Simulation summary

IrRu₅CrTi (space group Amm2), at 16 GPa by r2SCAN → volume 13 Å³ per atom
InGaAt6 (space group C2) by HSE06+D3(BJ) → volume 38 Å³ per atom
ZrSc₄ (space group I4/m) by r2SCAN → resistivity times mean free path, ρλ (along c) 17.04 10⁻¹⁶ Ω m²
8H-ZnS (space group P63mc) by r2SCAN → static dielectric constant 8; vs experiment: ZnS (phase not stated): static permittivity 8.32